[DFT (r2SCAN)] interstitial Au in amorphous Ta50C25N25, relaxed from the largest voids, mean over sites (remark: a learned potential made the glass): Au Bader charge at the local minimum = -0.85 e, Bader volume of Au at rest = 19.6 Å^3, Au magnetic moment at the energy minimum = 0.0 μB, d_min(Au–X) at rest, X = any neighbouring atom = 2.35 Å
[DFT (r2SCAN)] amorphous In2O3, O atom (bonded to 3 In; to 4 In without the defect; 2.65 Å from the defect) at an O vacancy holding two H (charge +2; as one H on metal and a hydroxyl; the missing O was bonded to 4 In; nearest metals In at 2.1 Å, In at 2.5 Å, In at 2.8 Å, In at 2.9 Å and In at 3.5 Å) (remark: such values missed their lab check; a learned potential made the glass): electric quadrupole coupling constant C_Q of the O-17 nucleus = 4.86 MHz, EFG tensor asymmetry = 0.51
[ωB97M-V//ωB97X-D3(BJ)] gas-phase dissociation AlMe3(AsH3)⁻ (in loosely held pieces) → AlMe2(AsH3) + CH3⁻ (remark: not checked against measurements): ΔE of dissociation at 0 K = 4.06 eV
[RPBE//rev-vdW-DF2] HCOOH* → HCOO* + H* on Ir(211) (remark: not checked against measurements): reaction energy with each species adsorbed separately = -1.13 eV
[HSE06 ΔSCF] amorphous HfO2/amorphous InGaZnO4 heterostructure, Ga atom (bonded to 3 O at 1.91 to 2.00 Å and 1 In at 2.96 Å; 1.6 Å from the defect's centre; 6.6 Å into the amorphous InGaZnO4 from the interface) at an O vacancy (charge 0; 6.5 Å into the amorphous InGaZnO4 from the interface) in a stack (remark: atoms' shifts narrowly missed their lab check; one small model of the interface): Ga 2p core-level shift relative to the same atom in the defect-free structure = -0.51 eV
[DFT (r2SCAN)] α-quartz silicon dioxide (No. 154), Al substitutional on Si neighboring a Mg substitutional on Si (Al_Si–Mg_Si), charge -1, atom: O with 1 O at 1.51 Å, 1 Al at 1.88 Å and 1 Mg at 1.98 Å, 1.9 Å from the defect: net Bader charge on O in the ground state = -0.80 e
[PBEsol on r2SCAN+rVV10 geometries] unsupported (-111) nanosheet comprising 6 cationic layers of m-ZrO2 (P21/c), bare, doped with 1 Ti for Zr per 44 Å² cell, dopants in the outermost cation layer (remark: not checked against measurements): dissolution energy of rutile TiO2 with displaced host cations forming monoclinic ZrO2 = 0.169 eV per Ti, change in vacuum-level offset upon doping (face nearer the dopants minus far face) = 0.19 eV
[DFT (r2SCAN)] HZO (No. 65), Si substitutional on O (Si_O), on the 4g site with 1 Hf + 2 Zr neighbours at a mean 2.10 Å: Bader charge on Si for defect charge state q = +6 = 3.30 e, Bader charge on Si for defect charge state q = +4 = 1.87 e, Bader charge on Si for defect charge state q = 0 = -0.20 e, Bader charge on Si for defect charge state q = -2 = -1.56 e, Bader charge on Si for defect charge state q = -3 = -1.65 e